At the PET-OMat-S (machine-learned potential) level, Cu2InScO4 (P-3m1) (+0.75% biaxial strain in the (11-20) plane) shows a strain energy of 1.302 meV per atom and an avg. in-plane stress (+ = tension) of 2.040 GPa.
According to GGA-PBEsol, orthorhombic ordered Sn2.25Si0.75O4 (C222) (+1.5% isotropic strain within the (001) plane) has a strain energy of 3.501 meV per atom and an avg. in-plane stress (+ = tension) of 2.515 GPa.